| Formula | Space group | System | Theory | Specific surface energy [J m⁻²] |
|---|---|---|---|---|
| Pt31IrS32 | No. 71 | (112) facet | r²SCAN | 1.25 |
| SrRh4Zn8 | No. 139 | (100) facet | r²SCAN | 1.18 |
| MnPd3Cu4 | Pmm2 | (112) surface | r²SCAN | 1.52 |
| delafossite CuRhO2 | No. 166 | (11-20) facet | r²SCAN | 1.56 |